Within HSE12s, YCo2P2 in I4/mmm (remark: without LO-TO splitting) is found to have a highest-frequency Γ mode without LO–TO splitting of 397 cm^-1.